DFT-r2SCAN run on Nb-Re compound Nb₄Re (R3̄m) finished: product of resistivity and electron mean free path along the least favourable axis = 9.94 ×10⁻¹⁶ Ω m²